DFT results

| Formula | Symmetry | Method | Result |
|---|---|---|---|
| V5CdK4O15Cl | P4 | DFT-r2SCAN | net spin moment 0.0 μ_B/atom |
| platinum tin oxide (PtSnO4) | P2/m | DFT-r2SCAN | crystallographic density Dx 9.10 g/cc; signed distance to the hull of all other phases (positive above) 27 meV atom⁻¹; cohesive energy (E_coh) 4.60 eV/atom |